DFT results

[r2SCAN meta-GGA] hexagonal PuAl3: formation enthalpy = -0.38 eV per atom; vs observed: formation enthalpy -35.4 kcal/mol (298 K)
[r2SCAN+U] SrMn3(PO4)3 (space group Imma): formation enthalpy = -2.61 eV per atom
[r2SCAN meta-GGA] Ba12V4O19 (space group P4/m): formation enthalpy = -2.87 eV per atom
[r2SCAN meta-GGA] Na2MgGeO4 (space group I-4): formation enthalpy = -2.20 eV per atom
[r2SCAN meta-GGA] Be31PdO32 (space group P1): formation enthalpy = -2.82 eV per atom
[r2SCAN+U] Na12Co4(CO3)4(PO4)3(SeO4) (space group P1): formation enthalpy = -1.97 eV per atom
[r2SCAN meta-GGA] Ti5ZnGa3 (space group P63/mcm): formation enthalpy = -0.46 eV per atom
[r2SCAN meta-GGA] ZrNi15Sb4 (space group P4/mmm): formation enthalpy = -0.15 eV per atom
[r2SCAN+rVV10] In2GeSiSe6 (space group P31m): formation enthalpy = -0.57 eV per atom
[r2SCAN meta-GGA] Zn2AlO2N (space group Cmc21): formation enthalpy = -1.70 eV per atom
[r2SCAN meta-GGA] Hf2RuAl3 (space group P63/mmc): formation enthalpy = -0.65 eV per atom
[HSE06 hybrid DFT] BiInS2 (space group R-3m): formation enthalpy = -0.33 eV per atom